{"compound": "low quartz (SiO2)", "system": "interstitial helium (He_i) diffusion, path: the lowest for long-range travel along one line, charge 0", "method": "GGA-PBEsol", "remark": "an unconfirmed saddle; not checked against measurements", "minimum eigenvalue of ΔPij = Pij(saddle) − ⟨Pij(ground state)⟩, averaged over orientations, P being the elastic dipole tensor (positive for expansion) [eV]": -1.7, "intermediate principal value of the saddle-point elastic dipole tensor relative to the orientation-averaged ground state (positive = expansive) [eV]": -0.3, "max. principal value of the migration dipole tensor, transition state minus orientational average of the ground state (> 0 for expansion) [eV]": 2.3}
{"compound": "Si-I", "system": "substitutional arsenic impurity neighboring a substitutional zinc impurity (AsSi–ZnSi), most stable configuration of each charge state", "method": "DD-r²SCAN", "P_min (q = 0), lowest principal value of the elastic dipole tensor Pij (P > 0 for expansion) [eV]": -2.3, "middle principal value of the elastic dipole tensor Pij at q = 0 (positive = expands the crystal) [eV]": 4.8, "highest principal component of the elastic dipole tensor, P_max (charge state 0, positive for expansion of the host) [eV]": 4.8}